Calculations on intermetallic Fe$_{5}$Co$_{2}$Pt (R3m) (under biaxial strain of +4.5% in the (0001) plane) with GGA-PBEsol yield a density of states within about 0.2 eV of the Fermi energy of 0.982 states/eV per atom, a spin polarization near the Fermi level of -68.12 %, a largest atomic spin magnetic moment of 2.797 μ_B, a ΔE vs. the undeformed cell of 58.65 meV atom⁻¹ and a mean in-plane stress σ$_{∥}$ (positive = tensile) of 16.39 GPa.
With GGA-PBEsol, we obtain for intermetallic Ta$_{5}$Ga$_{3}$ (I4/mcm) a density of states within about 0.4 eV of the Fermi energy of 0.594 states/eV per atom.
With LDA, we obtain for cubic InSc$_{3}$ a density of states within about 0.2 eV of the Fermi energy of 1.736 states/eV per atom and an average v$_{F}$ of 1.785 10⁵ m/s.
Calculations on BaLuCuS2Te (Cmcm) with HSE yield a calculated energy band gap of 1.21 eV.
Calculations on Zr2Pt6B (Fm-3m) with GGA-PBEsol yield a V/N of 15.4 Å3/atom.
With GGA-PBEsol, we obtain for copper chromium oxide (CuCrO$_{4}$) (Cmcm) (+1.6% uniaxial deformation along [100], cell otherwise fixed) (remark: doubtful: this method may have relaxed the cell to another structure than the given one) a calculated energy band gap of 0.00 eV.
With GW (G0W0 from r2SCAN), we obtain for lanthanum scandium aluminum oxide (LaScAl$_{2}$O$_{6}$) (P$\bar{3}$m1) (+1.5% [11$\bar{2}$0] uniaxial strain) a calculated energy band gap of 5.37 eV.
Calculations on Li5PS4Cl2 (Amm2) (-4.5% uniaxial strain along [010], other dimensions held) with LDA yield a harmonic mean of the directional hole effective masses of 1.069 m_e.